Simulation summary

tetragonal tin monoxide
functional: GW (G0W0@HSE06)
computed minimum direct band gap: 3.11 eV
Z factor at the valence band edge: 0.80
Z_CBM: 0.82
measured: smallest direct gap = 2.27 eV

(NH₄)₂FeCl₅·H₂O in Pnma, No. 62
functional: hybrid DFT (HSE06)
computed minimum direct band gap: 3.06 eV

K₂In₂Sb₂O in C2/m, No. 12
functional: hybrid DFT (HSE06)
computed minimum direct band gap: 1.16 eV
computed band gap with SOC: 0.98 eV
computed lowest direct bandgap including spin-orbit interaction: 1.10 eV

SrNb₂O₄ in Pbcm, No. 57
functional: hybrid DFT (HSE06)
computed minimum direct band gap: 2.22 eV
computed band gap with SOC: 1.89 eV